[HSE06 ΔSCF on r2SCAN+rVV10 geometries] bare monoclinic HfO2(-111), surface O atom (bonded to H and 2 Hf; 0.1 Å above the adsorbate-free surface's top heavy atom) beside reacted benzotriazole (split into C6H4N3 (on Hf) and H (on O)), coverage 0.76 per nm² (remark: its lab check passed, but had no case like this; other products may be lower): O 1s core-level binding energy (CLBE, from the surface's pre-adsorption vacuum level, aligned to one measured peak) = 536.98 eV, O 1s core-level shift with respect to the substrate line = 1.49 eV